- C8H12O2 in No. 4: HSE computed minimum direct band gap 4.71 eV, bandgap calculated with spin–orbit coupling (SOC) 4.66 eV
- RaSrPdO2F2 in No. 107: HSE computed minimum direct band gap 1.91 eV, bandgap calculated with spin–orbit coupling (SOC) 0.71 eV, computed SOC-corrected minimum direct gap 1.93 eV